O-deficient Sn-doped monoclinic ZrO2 (P21/c), 3.12% of cations replaced by Sn and 1.56% of O sites vacant without charge compensation, stress-free, one quasi-random Zr31SnO63 cell by r2SCAN+rVV10 → effective coordination number (ECN) of Sn 5.2, average bond length lav of Sn 2.267 Å, effective coordination number (ECN) of Zr 6.7, average bond length lav of Zr 2.140 Å, effective coordination number (ECN) of O 3.4, average bond length lav of O 2.142 Å
wurtzite AlN (space group P63mc), interstitial N, charge 0, spin 1/2, about Cs symmetry, nucleus: Al with 4 N at 1.84 to 1.87 Å, 1.84 Å from the atom with the most spin by DD-PBE0 on HSE06 geometries (remark: the isotropic part lacks core polarization) → a_iso(²⁷Al) -21.8 MHz, axial hyperfine coupling constant b of ²⁷Al with A∥ = a + 2b -0.68 MHz